DFT results

When Hf substituting for Sb in famatinite Cu3SbS4 [I-42m] (1 in 4) is calculated with SCAN+rVV10 (remark: doubtful: it includes the strain energy of another functional's geometry), the substitution energy E_sub is -3.99 eV.